Computed values

Q: What does HSE06-D3(BJ)//r²SCAN+rVV10 give for the reaction PH3(g) → PH2* + H* (dissociative adsorption) at the two atoms of one dimer (bare Ge and bare Ge) on clean Ge(001)-(2×1) under −3.0% biaxial strain (surface cell area 2.41 nm²) (remark: r2SCAN+rVV10 missed its lab check on barriers)?
A: The E$_a$ from the adsorbed state is 1.05 eV, the relative energy of the transition state (zero = separated reactants) is -0.12 eV and the activation energy for the back reaction is 1.48 eV.